Computed values

4H-SiC (#186), O-N pair (O_i–N_i), 4H polytype, charge 0, spin 1/2, about Cs symmetry, nucleus: C with 4 Si at 1.84 to 1.91 Å, 2.67 Å from the atom with the most spin, mean of 2 alike | r²SCAN on HSE06 geometries (remark: this charge is never the stable one; in a test radical the isotropic part was over 25% off the all-electron value) | isotropic ¹³C hyperfine coupling constant 13.6 MHz | dipolar part of the ¹³C hyperfine interaction, (A∥ − A_iso)/2 2.35 MHz
reaction (CH3)2NNH2(g) → N2(g) + 2 CH4(g) | rev-vdW-DF2 (remark: not checked against measurements) | reaction energy from total electronic energies -1.71 eV | Gibbs reaction energy at 200 °C, all gases at 1 bar each -3.26 eV | Gibbs reaction energy at 300 °C, all gases at 1 bar each -3.54 eV | Gibbs reaction energy at 400 °C, all gases at 1 bar each -3.81 eV
polar Pca2₁ phase of HfO2 with 18.8 cat.% Fe and compensating vacancies on 4.69% of O sites, fully relaxed, one Hf26Fe6O61 special quasirandom structure (SQS), single-domain, x_1 along the long axis and x_3 along P, with P referenced to fluorite | DFT-PBEsol (remark: not checked against measurements; the gap is narrow, which makes responses unsure) | stiffness matrix element C44 60 GPa | stiffness matrix element C55 49 GPa | stiffness matrix element C66 88 GPa
P atom occupying an W site in amorphous W2N, avg. over sites | DFT-r2SCAN (remark: not checked against measurements; a learned potential made the glass; some hops differ from the host atom's; some hops end in hardly any well; only 2 sites gave a value; sites were chosen for an easy hop of the host's atom) | activation energy offset from tungsten self-diffusion by vacancy hopping (migration energy difference minus vacancy binding energy) -1.35 eV